DFT results

compound & symmetry & case & theory & remark & result \\
\hline
Zn(C$_{2}$H$_{5}$)$_{2}$(ads) → Zn(C$_{2}$H$_{5}$)(ads) + C$_{2}$H$_{5}$(ads) on O-covered Ru(0001), initial O coverage 9.8 atoms nm⁻² & - & cell cross-section 1.02 nm^2 & r²SCAN+rVV10//rev-vdW-DF2 & the same calculation in rev-vdW-DF2 missed its lab check on clean surfaces' barriers; any barrier to entering the layer is left out & transition-state energy referenced to the vapor-phase reactant -1.52 eV \\
Mg atom dissolved interstitially in amorphous CaMgSi$_{2}$O$_{6}$ & - & average of the lowest-energy sites of the cells & r2SCAN meta-GGA & not checked against measurements; a learned potential made the glass & charge-state transition level (2+/0) referenced to the VBM 3.52 eV \\
MgZn3Se4 & P-43m & Si on Se's site, an ordered alloy & r²SCAN with HSE06 band edges & a further charge may be stable; a charge may not be stable & lowest stable net charge -2 e \\
a-InGaZnO$_{4}$ (6.9 OH/nm²) & - & band of the symmetric C-H stretch of CH3 bonded to C (2 modes per cell) at the reacting site before the step O-AlMe(OiPr)* + H2O → O-Al(OH)(OiPr)* + CH4 (earlier: AlMe2(OiPr) monomer binds at O-H and loses Me as CH4), supercell cross-section 1.2 nm² & r²SCAN+rVV10 & such values missed their lab check in r2SCAN+rVV10; one small patch, and a learned potential made the glass & intensity-weighted mean harmonic frequency 3005 1/cm; Morse estimate of the anharmonic vibrational wave number 2878 1/cm; harmonic vibrational frequency upon H-to-D isotopic substitution 2160 1/cm \\
a-In–Ga–Zn–O with cation ratio In:Ga:Zn = 3:1:1 & - & In atom (bonded to 6 O; 3.46 Å from the defect) at an O vacancy with one H 4.0 Å away (charge -1; as H on metal; the missing O was bonded to 2 In and 2 Zn; the metals nearest to the vacant site are Ga at 1.6 Å, In at 1.6 Å, Zn at 2.1 Å, Ga at 3.2 Å and Zn at 3.4 Å) & r2SCAN meta-GGA & such values missed their lab check, which had only other elements; a learned potential made the glass; it may ionize in a larger cell; metals trap two of the electrons, and in HSE06 such forms are almost never as stable as charge +1 & QCC C_Q for In-115 -238 MHz; quadrupolar asymmetry parameter η$_{Q}$ 0.39 \\
β-ZrF$_{4}$(-111) surface & - & reaction Zr* + 4 F* + H2(g) → Zr vacancy + ZrHF3(g) + HF(g) at a top Zr atom (originally bonded to 6 F), 1.80 nm^2 surface supercell & HSE06-D3(BJ)//r²SCAN+rVV10 & r2SCAN+rVV10 missed its lab check on which materials etch & overall ΔE per removed atom 4.48 eV \\
clean m-HfO$_{2}$(001) & - & surface Hf atom (bonded to 5 O, and to O of the adsorbate; 0.8 Å below the adsorbate-free surface's top heavy atom) beside intact adsorbed CO2, surface coverage 0.95 nm⁻² & HSE06 ΔSCF on r²SCAN+rVV10 geometries & its lab check passed, but had no case like this; the surface is metastable, as it has a lower form; less sure for a transition metal in a compound & Hf 4f7/2 core-level shift with respect to the substrate line 0.15 eV \\
amorphous In-Ga-Zn oxide (In:Ga:Zn = 3:2:1) & - & O atom (neighbours Ga at 1.88 Å (which has 3 O), Zn at 1.93 Å (4 O), In at 2.14 Å (6 O); 2.49 Å from the defect) at an O vacancy holding one H (charge -1; as H on metal; the missing O was bonded to 2 In and 2 Ga; nearest metals Ga at 1.6 Å, In at 2.1 Å, Ga at 2.2 Å, In at 2.8 Å and Zn at 3.4 Å) & LAK ΔSCF on r²SCAN geometries & not checked against measurements; a learned potential made the glass; it may ionize in a larger cell; metals trap two of the electrons, and in HSE06 such forms are almost never as stable as charge +1; without the cell's charged background, about 0.2 eV higher per unit of positive charge & O 1s core-level binding energy shift relative to the O average in the defect-free film -0.60 eV \\
single Ir adatom at a B-type step on Ir(111) with 50% Al in the edge row, at every other site & - & - & transition-state theory on RPBE with r²SCAN+rVV10's prefactor & the same calculation in r2SCAN+rVV10 missed its lab check on barriers; the adatom is metastable, as it's lower once it enters or rearranges the surface; the added element's arrangement is assumed; the prefactor is assumed, and may be tenfold off & exchange-mediated step-descent rate per path, 25 °C 5.3e+08 s⁻¹; exchange-mediated step-descent rate per path, 100 °C 2.8e+09 s⁻¹; exchange-mediated step-descent rate per path, 250 °C 1.9e+10 s⁻¹; exchange-mediated step-descent rate per path, 400 °C 5.5e+10 s⁻¹ \\
a shorted capacitor of wurtzite AlN (0001) between Ti-ended TiN(111) electrodes & - & 8 cation planes thick, rock-salt TiN strained to fit the film, abrupt single-domain model, with 1 N added for each outermost cation at its top interface, polarized toward the top interface, at the interface that the polarization points toward & r²SCAN+rVV10 & not checked against measurements & areal density of N(film)–Ti(electrode) contacts 36.0 per nm²; min. contact length (film N to electrode Ti) 2.03 Å; avg. contact length, film N to electrode Ti 2.03 Å; areal density of Al(film)–Ti(electrode) contacts 36.0 per nm²; min. contact length (film Al to electrode Ti) 3.36 Å; avg. contact length, film Al to electrode Ti 3.37 Å \\
hydroxylated α-cristobalite SiO$_{2}$(101) (single silanols, 4.9 OH/nm²) & - & reaction Zn-O-H* + InMe3 → Zn-O-InMe2* + CH4 (next cycle's ligand exchange; following O-H* + ZnMe2 → O-ZnMe* + CH4 and then O-ZnMe* + H2O → O-Zn(OH)* + CH4; the grafted Zn is bonded to one O and one OH of the surface), slab area 1.63 nm² per cell & r²SCAN+rVV10 & - & TS bond length of the new H-C bond 1.48 Å; TS bond length of the new In-O bond 2.32 Å; TS bond length of the scissile O-H bond 1.18 Å; TS bond length of the scissile In-C bond 2.44 Å; lower limit of the transition-state imaginary vibrational frequency 1064 1/cm \\
a 6-atom Fe cluster on bare RuAl(110) & - & unreacted with the surface & DFT (PBEsol) & the same calculation in r2SCAN+rVV10 missed its lab check; its magnetic state differs between methods & E$_{upright}$/heaped − E$_{flat}$ 0.78 eV \\